Calculated properties

Calculations on ordered LiTa0.5Nb0.5O3 [No. 146] with GGA-PBE yield an energy of mixing from LiNbO3 and LiTaO3 in the R3c structure of 2.068 meV/atom.